Calculated properties

Hf(NH₂)F₄*-to-Hf(HF)(NH)F₃* step over the Hf/N-terminated HfN(100) facet | RPBE//rev-vdW-DF2 (remark: this method puts whole depositions too far uphill) | reaction energy (each species adsorbed separately) 2.31 eV
alpha-aluminum fluoride (R3̄c), Se_F, Δμi = 0 for all elements, relative to the elemental phases | HSE (remark: an unsure finite-size correction; not checked against measurements) | formation energy with Fermi level at valence band top (charge +5) -4.75 eV
amorphous In-Zn-O with In:Zn = 1:2, O atom (bonded to 3 In and 1 Zn; to 3 In and 2 Zn without the defect; 2.86 Å from the defect) at an O vacancy holding one H (charge -1; as H on metal; the missing O was bonded to 3 In and 2 Zn; nearest metals In at 1.8 Å, Zn at 2.1 Å, In at 2.3 Å, In at 2.8 Å and Zn at 2.9 Å) | r²SCAN (remark: not checked against measurements; a learned potential made the glass; it may ionize in a larger cell; metals trap two of the electrons, and in HSE06 such forms are almost never as stable as charge +1; without the cell's charged background, about 0.2 eV higher per unit of positive charge; with the core hole its sign may differ) | initial-state O 1s binding-energy shift (relative to its element's mean in the defect-free film) 0.08 eV | initial-state O 1s binding-energy shift (relative to the same atom without the defect) 0.13 eV
dissociation of adsorbed SiH₂I₂ into adsorbed SiH₂I and adsorbed I on Ni-terminated δ-Ni₂Si(100), axes ordered b < a < c, at a PF₃ precoverage of 2.9 nm⁻², slab cell with a surface area of 1.05 nm² | rev-vdW-DF2 (remark: this method missed its lab check on clean surfaces' barriers; the layer rearranges into a higher form than its reference, and a lower one may exist) | reverse activation barrier from the separately adsorbed products 1.08 eV | energy of the transition state relative to the gas-phase reactant -1.94 eV | energy of the transition state less that on the clean surface, both relative to the gas 0.40 eV
a-In-Al-Zn-O (In:Al:Zn = 3:1:2) containing an H_i defect, Δμ = 0 relative to ½H₂, EF = CBM, sample 2 with 154 atoms | HSE06 (relaxed in HSE06) (remark: a learned potential made the glass; the activation energy is too high, to judge by measurements on In-Ga-Zn oxides) | lowest formation energy plus long-range migration barrier (charge +1) 0.26 eV
hexagonal vanadium aluminum carbide (P6₃/mmc), Cl bound to the C vacancy, chlorine absorbed from gaseous Cl₂ at a site bordered by 6 V, counting the cost of creating the vacancy by moving one C to its elemental phase | r2SCAN+rVV10 on rescaled r2SCAN geometries (remark: not checked against measurements) | solution energy (without zero-point energy) 3.63 eV | solution energy (with zero-point energy from r2SCAN) 3.69 eV
the reaction Ir(CH2CHCH2)* → Ir(CH2CHCH)* + H* on Si-terminated IrSi(011) (axes b < a < c) precovered with 15.3 Si per nm², 1.57 nm² cell | harmonic transition-state theory on r2SCAN+rVV10//rev-vdW-DF2 (remark: the same calculation in rev-vdW-DF2 missed its lab check on clean surfaces' barriers; the surface itself rearranges; the layer is metastable) | log10 of the backward rate constant in s⁻¹ (300 °C, per site at unit coverages) -6.4
amorphous Ga-Zn-O with Ga:Zn = 1:2, O atom (bonded to 1 Ga and 3 Zn; 3.66 Å from the defect) at an O vacancy with one H 3.9 Å away (charge -1; as H on metal; the missing O was bonded to 4 Zn; the metals nearest to the vacant site are Zn at 1.6 Å, Zn at 1.8 Å, Zn at 1.9 Å, Zn at 2.1 Å and Zn at 2.9 Å) | HSE06 on r2SCAN geometries (remark: such values missed their lab check; a learned potential made the glass; it may ionize in a larger cell; metals trap two of the electrons, and in HSE06 such forms are almost never as stable as charge +1) | quadrupole coupling C_Q of ¹⁷O -3.96 MHz